According to r2SCAN, CsTaMoO6 [Cc, no. 9] has a net moment of 0.00 μB per atom.

According to r2SCAN+rVV10, K3P4F3 [P2/m, no. 10] has a calculated band gap of 1.08 eV.

According to HSE06, Li2InBi [Fm-3m, no. 225] has a calculated band gap of 0.00 eV.

According to RPBE against the same mixture, Ag2PbBr4 [I4/mmm] (compare: mixture) has an energy in RPBE above the mixture of its competing phases of 34 meV per atom.

At the r2SCAN level, Rb2AgPdCl5 [P4/mmm, no. 123] shows an energy of formation of -1.40 eV per atom.

At the vdW-DF3-opt2 level, InNbTe2 [P-6m2, no. 187] shows a net moment of 0.00 μB per atom.

According to PBE, TaRhPt2 [Pmmn] has a calculated band gap of 0.00 eV.

At the PBEsol level, BaSb3Te4 [Pm-3m] shows a volume of 33.3 Å³ per atom.

According to HSE06, alpha-Ga2O3 [R-3c, no. 167] has an energy of formation of -1.93 eV per atom. Measurements on Ga2O3 (β, monoclinic, C2/m) find a formation enthalpy of -1089.1 kJ/mol, or -2.2576 eV/atom.

According to G0W0@r2SCAN, GaCl [Cmcm, no. 63] has a least direct gap by G0W0 from r2SCAN of 2.87 eV and an excess of the least direct gap over the band gap by G0W0 from r2SCAN of 0.52 eV.

According to r2SCAN, BiCuS2 [R-3m, no. 166] has a mean electron mass of 0.28 electron masses.

According to r2SCAN, VReRhGa [F-43m, no. 216] has an energy of formation of -0.39 eV per atom.